[BEEF-vdW on rev-vdW-DF2 geometries] clean NiAl(110) surface, ordered monolayer of the alcohol C8H18O (R-OH → RO* + ½ H2, R = octyl) (remark: this kind of calculation missed its lab check): packing density with the lowest energy per molecule (out of 3.46 and 4.33) = 4.33 molecules/nm²
[BEEF-vdW on rev-vdW-DF2 geometries] bare AlN(10-10), ordered monolayer of the phosphonic acid C6H7O3P (R-PO(OH)2 → RPO3H* + H*, R = phenyl, H* on a surface anion) (remark: this kind of calculation missed its lab check; at one density or more, protons moved, so the layer isn't quite the equation's product; at one density or more, the molecules pull a cation off the surface, and may etch it): packing density with the lowest energy per molecule (out of 2.59, 3.24 and 4.32) = 3.24 molecules/nm²
[r2SCAN+rVV10 on rev-vdW-DF2 geometries] bare tetragonal SrTiO3(001), TiO2-ended, ordered monolayer of the carboxylic acid C5H10O2 (R-COOH → RCOO* + H*, R = butyl, H* on a surface anion) (remark: this kind of calculation missed its lab check): packing density with the lowest energy per molecule (out of 3.3 and 4.95) = 3.30 molecules/nm²
[rev-vdW-DF2] bare Rh(111) substrate, ordered monolayer of the phosphonic acid C11H26NO3P (R-PO(OH)2 → RPO3H* + ½ H2, R = 11-aminoundecyl) (remark: this kind of calculation missed its lab check): packing density with the lowest energy per molecule (out of 3.22, 4.02 and 4.6) = 4.02 molecules/nm²
[rev-vdW-DF2] clean TiN(100) surface, ordered monolayer of the thiol C11H25NS (R-SH → RS* + ½ H2, R = 11-aminoundecyl) (remark: this kind of calculation missed its lab check): packing density with the lowest energy per molecule (out of 3.2, 3.74 and 4.48) = 4.48 molecules/nm²
[rev-vdW-DF2] bare Al(111) substrate, ordered monolayer of the alkyne C8H6 (R-C≡CH → RCC* + ½ H2, R = phenyl) (remark: this kind of calculation missed its lab check): packing density with the lowest energy per molecule (out of 3.63, 4.15 and 4.84) = 4.15 molecules/nm²
[rev-vdW-DF2] bare (0001) surface of α-Al2O3, ordered monolayer of the carboxylic acid C7H5F9O2 (R-COOH → RCOO* + H*, R = 1H,1H,2H,2H-perfluorohexyl, H* on a surface anion) (remark: this kind of calculation missed its lab check; at one density or more, includes a rearrangement of the surface; at one density or more, a surface atom has sunk, which raises the work function, and another form may be as low): packing density with the lowest energy per molecule (out of 2.04, 2.56 and 3.41) = 2.04 molecules/nm²